Computed values

When Bi2Sb4Te9 (space group P-3m1, trigonal) (-3% biaxial strain in the (0001) plane) is calculated with PET-MAD-S 1.6+D3(BJ) (machine-learned potential), the cell volume per atom is 32.5 Å^3/atom.